Calculated properties

Task: estimate the PET-OMat-S (machine-learned potential) result for AsIn$_{2}$P (P-4m2, No. 115) (ε$_{biax}$ = +0.75% in the (001) plane).
Answer: volume per atom 28.2 Å³ per atom

Task: estimate the PBEsol result for Al$_{8}$NbTa$_{3}$ (P3m1, No. 156).
Answer: volume per atom 15.5 Å³ per atom